{"formula": "InGaAlAs3", "sg": "Imm2", "xc": "DFT-PBEsol", "remark": "doubtful: it includes the strain energy of another functional's geometry", "enthalpy of formation [eV per atom]": -0.3}
{"formula": "Al2B2As3Sb", "sg": "Cm", "xc": "SevenNet-l3i5 (machine-learned potential)", "enthalpy of formation [eV per atom]": 0.0}
{"formula": "In2GaAl3Sb5As", "sg": "Cm", "xc": "PET-OMat-S (machine-learned potential)", "enthalpy of formation [eV per atom]": -0.2}
{"formula": "CaFCl", "sg": "P63/mmc", "xc": "DFT-PBEsol", "remark": "doubtful: it includes the strain energy of another functional's geometry", "enthalpy of formation [eV per atom]": -3.2}
{"formula": "InSbTe3", "sg": "R3m", "xc": "vdW-DF2", "remark": "doubtful: it includes the strain energy of another functional's geometry", "enthalpy of formation [eV per atom]": 0.0}
{"formula": "Mg2SeS", "sg": "Cm", "xc": "PET-MAD-S 1.6 (machine-learned potential)", "enthalpy of formation [eV per atom]": -1.6}